Computed values

Formula	System	Functional	Remark	Result
bare Ni(111)	ordered monolayer of the thiol C12H26S (R-SH → RS* + ½ H2, R = dodecyl), 3.85 molecules per nm², 1 per cell	optB88-vdW on rev-vdW-DF2 geometries	this kind of calculation missed its lab check; such changes were mostly too negative; noisy by about 0.05 eV	Φ_coated − Φ_uncoated -1.89 eV
bare Rh(111) surface	ordered monolayer of the alkyne C8H6 (R-C≡CH → RCC* + ½ H2, R = phenyl), 3.22 molecules per nm², 1 per cell	r2SCAN+rVV10 on rev-vdW-DF2 geometries	this kind of calculation missed its lab check; such changes were mostly too negative	Φ_coated − Φ_uncoated -1.32 eV
bare RuAl(110) surface	ordered monolayer of the thiol C6HF5S (R-SH → RS* + ½ H2, R = pentafluorophenyl), 2.66 molecules per nm², 1 per cell	optB88-vdW on rev-vdW-DF2 geometries	this kind of calculation missed its lab check; r2SCAN+rVV10's magnetism here may be an artefact; such changes were mostly too negative; noisy by about 0.05 eV; a packing with broken molecules is lower, so the layer may not last	Φ_coated − Φ_uncoated 0.26 eV
bare AlN(101̄0) surface	ordered monolayer of the thiol C11H24S (R-SH → RS* + H*, R = undecyl, H* on a surface anion), 3.24 molecules per nm², 1 per cell	optB88-vdW on rev-vdW-DF2 geometries	this kind of calculation missed its lab check; such changes were mostly too negative	work function shift ΔΦ on coating (vacuum-level step, excluding band bending) -0.85 eV
OH-terminated 4H-SiC(0001), one OH per outermost Si atom	ordered monolayer of the silanetriol C11H26O3Si (O-H* + R-Si(OH)3 → O-Si(OH)2R* + H2O, R = undecyl), 4.88 molecules per nm², 2 per cell	optB88-vdW on rev-vdW-DF2 geometries	this kind of calculation missed its lab check; on the hexagonally stacked one of this polytype's two terraces; such changes were mostly too negative; the silanes aren't cross-linked; the uncoated slab has two close forms, which differ in work function	work function shift ΔΦ on coating (vacuum-level step, excluding band bending) 0.64 eV
bare Ta(110) surface	ordered monolayer of the phosphonic acid C6H7O3P (R-PO(OH)2 → RPO3H* + ½ H2, R = phenyl), 3.72 molecules per nm², 2 per cell	rev-vdW-DF2	this kind of calculation missed its lab check; such changes were mostly too negative; a ring has leant over, and binds through its carbons	Φ_coated − Φ_uncoated -0.99 eV
bare Ir(111)	ordered monolayer of the thiol C11H25NS (R-SH → RS* + ½ H2, R = 11-aminoundecyl), 4.49 molecules per nm², 2 per cell	optB88-vdW on rev-vdW-DF2 geometries	this kind of calculation missed its lab check; such changes were mostly too negative; noisy by about 0.05 eV	Φ_coated − Φ_uncoated -2.30 eV
bare Pt(111) surface	ordered monolayer of the alkyne C8H6 (R-C≡CH → RCC* + ½ H2, R = phenyl), 4.28 molecules per nm², 2 per cell	optB88-vdW on rev-vdW-DF2 geometries	this kind of calculation missed its lab check; such changes were mostly too negative; noisy by about 0.05 eV	Φ_coated − Φ_uncoated -2.52 eV
bare Au(111)	ordered monolayer of the sulfonic acid C4H10O3S (R-SO3H → RSO3* + ½ H2, R = butyl), 3.92 molecules per nm², 2 per cell	optB88-vdW on rev-vdW-DF2 geometries	this kind of calculation missed its lab check; such changes were mostly too negative; noisy by about 0.05 eV; without the herringbone reconstruction	Φ_coated − Φ_uncoated -0.25 eV
bare GeO₂(110) in the rutile structure	ordered monolayer of the amine C10H6F17N (R-NH2 → RNH2*, R = 1H,1H,2H,2H-perfluorodecyl), 3.74 molecules per nm², 2 per cell	optB88-vdW on rev-vdW-DF2 geometries	this kind of calculation missed its lab check; sensitive to the slab's thickness; such changes were mostly too negative	work function shift ΔΦ on coating (vacuum-level step, excluding band bending) -1.88 eV
bare α-Al2O3(0001)	ordered monolayer of the thiol C7H8S (R-SH → RS* + H*, R = benzyl, H* on a surface anion), 3.41 molecules per nm², 2 per cell	BEEF-vdW on rev-vdW-DF2 geometries	this kind of calculation missed its lab check; such changes were mostly too negative	work function shift ΔΦ on coating (vacuum-level step, excluding band bending) -0.02 eV
β-Si₃N₄(0001) surface with 6.0 OH/nm² and 6.0 NH/nm²	ordered monolayer of the silanetriol C7H10O3Si (O-H* + R-Si(OH)3 → O-Si(OH)2R* + H2O, R = benzyl), 2 molecules per nm², 1 per cell	optB88-vdW on rev-vdW-DF2 geometries	this kind of calculation missed its lab check; such changes were mostly too negative; the silanes aren't cross-linked	work function shift ΔΦ on coating (vacuum-level step, excluding band bending) -0.80 eV
bare ZrN(100)	ordered monolayer of the amine C8H19N (R-NH2 → RNH2*, R = octyl), 3.18 molecules per nm², 1 per cell	BEEF-vdW on rev-vdW-DF2 geometries	this kind of calculation missed its lab check; such changes were mostly too negative; its size may be too small, as electrons can leak through the layer	Φ_coated − Φ_uncoated -0.75 eV
Si(110), with one H on each top Si atom	ordered monolayer of the alkene C20H40 (Si-H* + R-CH=CH2 → Si-CH2CH2R*, R = octadecyl), 4.79 molecules per nm², 2 per cell	r2SCAN+rVV10 on rev-vdW-DF2 geometries	this kind of calculation missed its lab check; such changes were mostly too negative	work function shift ΔΦ on coating (vacuum-level step, excluding band bending) -0.73 eV
uncoated wurtzite-phase ZnO (101̄0)	ordered monolayer of the thiol C6H5F9S (R-SH → RS* + H*, R = 1H,1H,2H,2H-perfluorohexyl, H* on a surface anion), 2.39 molecules per nm², 2 per cell	BEEF-vdW on rev-vdW-DF2 geometries	this kind of calculation missed its lab check; such changes were mostly too negative	work function shift ΔΦ on coating (vacuum-level step, excluding band bending) 0.01 eV
bare MgO(100) surface	ordered monolayer of the carboxylic acid C9H18O2 (R-COOH → RCOO* + H*, R = octyl, H* on a surface anion), 3.79 molecules per nm², 1 per cell	r2SCAN+rVV10 on rev-vdW-DF2 geometries	this kind of calculation missed its lab check; such changes were mostly too negative	work function shift ΔΦ on coating (vacuum-level step, excluding band bending) 0.97 eV
bare Cu₂O(111) surface	ordered monolayer of the carboxylic acid C8H8O2 (R-COOH → RCOO* + H*, R = benzyl, H* on a surface anion), 3.23 molecules per nm², 1 per cell	rev-vdW-DF2	this kind of calculation missed its lab check; such changes were mostly too negative; a non-stoichiometric surface may be more stable; protons moved, so the layer isn't quite the equation's product; includes a rearrangement of the surface	work function shift ΔΦ on coating (vacuum-level step, excluding band bending) -1.14 eV
bare Cu(111) surface	ordered monolayer of the alcohol C10H5F17O (R-OH → RO* + ½ H2, R = 1H,1H,2H,2H-perfluorodecyl), 3.64 molecules per nm², 2 per cell	rev-vdW-DF2	this kind of calculation missed its lab check; such changes were mostly too negative	Φ_coated − Φ_uncoated 0.73 eV
H-capped diamond(111), each top C atom bonded to exactly one H	ordered monolayer of the alkene C14H28 (C-H* + R-CH=CH2 → C-CH2CH2R*, R = dodecyl), 3.65 molecules per nm², 1 per cell	r2SCAN+rVV10 on rev-vdW-DF2 geometries	this kind of calculation missed its lab check; such changes were mostly too negative	work function shift ΔΦ on coating (vacuum-level step, excluding band bending) -0.35 eV
bare Al(111) surface	ordered monolayer of the sulfonic acid C6H6O3S (R-SO3H → RSO3* + ½ H2, R = phenyl), 3.63 molecules per nm², 1 per cell	BEEF-vdW on rev-vdW-DF2 geometries	this kind of calculation missed its lab check; such changes were mostly too negative; a thicker slab binds a little more weakly	Φ_coated − Φ_uncoated -1.41 eV
bare NiAl(110) surface	ordered monolayer of the carboxylic acid C13H26O2 (R-COOH → RCOO* + ½ H2, R = dodecyl), 3.46 molecules per nm², 2 per cell	BEEF-vdW on rev-vdW-DF2 geometries	this kind of calculation missed its lab check; such changes were mostly too negative	Φ_coated − Φ_uncoated -1.50 eV
bare tetragonal SrTiO3(001), SrO-ended	ordered monolayer of the sulfonic acid C4H10O3S (R-SO3H → RSO3* + H*, R = butyl, H* on a surface anion), 2.2 molecules per nm², 2 per cell	r2SCAN+rVV10 on rev-vdW-DF2 geometries	this kind of calculation missed its lab check; such changes were mostly too negative	work function shift ΔΦ on coating (vacuum-level step, excluding band bending) 1.29 eV
bare monoclinic ZrO₂(001) substrate	ordered monolayer of the thiol C10H5F17S (R-SH → RS* + H*, R = 1H,1H,2H,2H-perfluorodecyl, H* on a surface anion), 3.73 molecules per nm², 1 per cell	BEEF-vdW on rev-vdW-DF2 geometries	this kind of calculation missed its lab check; such changes were mostly too negative; the surface may rebuild to a lower form	work function shift ΔΦ on coating (vacuum-level step, excluding band bending) 0.56 eV
bare Ti(0001)	ordered monolayer of the phosphonic acid C4H11O3P (R-PO(OH)2 → RPO3H* + ½ H2, R = butyl), 3.37 molecules per nm², 1 per cell	BEEF-vdW on rev-vdW-DF2 geometries	this kind of calculation missed its lab check; r2SCAN+rVV10's magnetism here may be an artefact; such changes were mostly too negative; a packing that reacted further is lower, so the layer may not last; without spin, though the layer may be magnetic	Φ_coated − Φ_uncoated -1.82 eV
bare SnO₂(110) in the rutile structure	ordered monolayer of the alcohol C10H5F17O (R-OH → RO* + H*, R = 1H,1H,2H,2H-perfluorodecyl, H* on a surface anion), 1.86 molecules per nm², 2 per cell	rev-vdW-DF2	this kind of calculation missed its lab check; sensitive to the slab's thickness; such changes were mostly too negative	work function shift ΔΦ on coating (vacuum-level step, excluding band bending) -0.97 eV
bare Ag(111) surface	ordered monolayer of the sulfonic acid C10H5F17O3S (R-SO3H → RSO3* + ½ H2, R = 1H,1H,2H,2H-perfluorodecyl), 2.78 molecules per nm², 1 per cell	r2SCAN+rVV10 on rev-vdW-DF2 geometries	this kind of calculation missed its lab check; such changes were mostly too negative	Φ_coated − Φ_uncoated 0.95 eV
bare TiO₂(110) in the rutile structure	ordered monolayer of the amine C18H39N (R-NH2 → RNH2*, R = octadecyl), 3.49 molecules per nm², 2 per cell	rev-vdW-DF2	this kind of calculation missed its lab check; sensitive to the slab's thickness; such changes were mostly too negative	work function shift ΔΦ on coating (vacuum-level step, excluding band bending) -2.14 eV
clean β-Mo₂N (001) surface	ordered monolayer of the phosphonic acid C18H39O3P (R-PO(OH)2 → RPO3H* + ½ H2, R = octadecyl), 3.69 molecules per nm², 2 per cell	optB88-vdW on rev-vdW-DF2 geometries	this kind of calculation missed its lab check; r2SCAN+rVV10's magnetism here may be an artefact; such changes were mostly too negative; noisy by about 0.05 eV; protons moved, so the layer isn't quite the equation's product	Φ_coated − Φ_uncoated -1.12 eV
bare Ru(0001) surface	ordered monolayer of the phosphonic acid C6H6F9O3P (R-PO(OH)2 → RPO3H* + ½ H2, R = 1H,1H,2H,2H-perfluorohexyl), 2.27 molecules per nm², 1 per cell	rev-vdW-DF2	this kind of calculation missed its lab check; such changes were mostly too negative	Φ_coated − Φ_uncoated -1.72 eV
bare CoSi2(111), ending in a Si-Co-Si trilayer	ordered monolayer of the thiol C4H10S (R-SH → RS* + ½ H2, R = butyl), 3.28 molecules per nm², 2 per cell	BEEF-vdW on rev-vdW-DF2 geometries	this kind of calculation missed its lab check; such changes were mostly too negative	Φ_coated − Φ_uncoated -1.47 eV
bare β-Ga2O3(010)	ordered monolayer of the alcohol C18H38O (R-OH → RO* + H*, R = octadecyl, H* on a surface anion), 2.91 molecules per nm², 2 per cell	rev-vdW-DF2	this kind of calculation missed its lab check; such changes were mostly too negative	work function shift ΔΦ on coating (vacuum-level step, excluding band bending) -1.41 eV
bare TiN(100) surface	ordered monolayer of the alcohol C4H10O (R-OH → RO* + ½ H2, R = butyl), 3.74 molecules per nm², 1 per cell	r2SCAN+rVV10 on rev-vdW-DF2 geometries	this kind of calculation missed its lab check; such changes were mostly too negative	Φ_coated − Φ_uncoated 0.18 eV